Calculated properties

At the HSE06 hybrid DFT level, IrNiGe4 in P4/mmm, no. 123 shows a cell volume per atom of 16 A^3/atom.

According to OFR2, CsK2TlCl4 in P2/m, no. 10 ((001) biaxial strain, ε = +0.8%) has a cell volume per atom of 33 A^3/atom.